K2Al2O(OH)6 in #41 by hybrid DFT (HSE06) => calculated bandgap 6.40 eV
KNa2PSe4 in P-421c by r2SCAN+rVV10 shifted to the HSE06 gap => refractive index at 589 nm (E ⊥ c) 2.30, index of refraction for c-polarized light (589 nm) 2.25